Simulation summary

* the gas-phase ligand exchange WO2Cl2 + SiH2I2 → WO2ClI + SiH2ClI: CCSD(T)//ωB97X-D3(BJ) (remark: not checked against measurements; its basis overbinds saddles with such heavy atoms, so the barrier is probably too low) ΔH‡(298 K) relative to separated reactants on the singlet surface 86.1 kJ mol⁻¹
* the gas-phase oxidative addition Rh(Me-amd)(CO)2 + H2O → RhH(Me-amd)(OH)(CO)2, Me-amd: N,N'-dimethylacetamidinate: PBE0-D3(BJ)//ωB97X-D3(BJ) (remark: the same calculation in ωB97M-V missed its lab check on activation energies) ΔH‡(298 K) relative to separated reactants on the singlet surface 173.8 kJ mol⁻¹
* gas-phase formation of MoF4I and SiH2FI from MoF5 and SiH2I2 via ligand exchange: PBE0-D3(BJ)//ωB97X-D3(BJ) (remark: not checked against measurements) enthalpy of the doublet transition state relative to the separated reactants at 298 K 10.3 kJ mol⁻¹
* protonolysis channel of the gas-phase Co(CH2CHCH2)(CO)3 + HN(CH3)2 reaction leading to Co(N(CH3)2)(CO)3 + CH3CHCH2: PW6B95-D3(BJ)//ωB97X-D3(BJ) (remark: the same calculation in ωB97M-V missed its lab check on activation energies) enthalpy barrier at 298 K with respect to the free reactants on the triplet potential energy surface 126.8 kJ mol⁻¹
* gas-phase formation of CrO2ClI and SiH2ClI from CrO2Cl2 and SiH2I2 via ligand exchange: PW6B95-D3(BJ)//ωB97X-D3(BJ) (remark: not checked against measurements) ΔH‡(298 K) relative to separated reactants on the singlet surface 87.8 kJ mol⁻¹
* gas-phase OA reaction Rh(hfac)(CO)2 + HCl ⟶ RhH(hfac)Cl(CO)2, hfac: hexafluoroacetylacetonate: ωB97M-V//ωB97X-D3(BJ) (remark: this method missed its lab check on activation energies) ΔH‡(298 K) relative to separated reactants on the singlet surface 92.4 kJ mol⁻¹
* protolytic ligand exchange Ta(N(CH3)2)5 + N2H4 → Ta(N(CH3)2)4(NH2NH) + HN(CH3)2 in the gas phase: ωB97M-V//ωB97X-D3(BJ) (remark: this method missed its lab check on activation energies) ΔH‡(298 K) relative to separated reactants on the singlet surface 17.6 kJ mol⁻¹
* gas-phase formation of SiClF3 and SiF(CH3)3 from SiF4 and SiCl(CH3)3 via ligand exchange: ωB97M-V//ωB97X-D3(BJ) (remark: not checked against measurements) ΔH‡(298 K) relative to separated reactants on the singlet surface 147.1 kJ mol⁻¹
* gas-phase formation of TiHBr3 and GeH3Br from TiBr4 and GeH4 via ligand exchange: PW6B95-D3(BJ)//ωB97X-D3(BJ) (remark: not checked against measurements) ΔH‡(298 K) relative to separated reactants on the singlet surface 128.3 kJ mol⁻¹
* gas-phase reaction Ga(C2H5)3 + PH3 → Ga(C2H5)2(PH2) + C2H6: ωB97M-V//ωB97X-D3(BJ) (remark: this method missed its lab check on activation energies) ΔH‡(298 K) relative to separated reactants on the singlet surface 102.6 kJ mol⁻¹
* gas-phase formation of GeH3Cl and TiHCl3 from GeH4 and TiCl4 via ligand exchange: PW6B95-D3(BJ)//ωB97X-D3(BJ) (remark: not checked against measurements) ΔH‡(298 K) relative to separated reactants on the singlet surface 134.3 kJ mol⁻¹
* gas-phase addition Mo((CH3)3CN)2Cl2 + NH3 → Mo((CH3)3CNH)((CH3)3CN)(NH2)Cl2: r2SCAN-D4//ωB97X-D3(BJ) (remark: not checked against measurements) ΔH‡(298 K) relative to separated reactants on the singlet surface 70.1 kJ mol⁻¹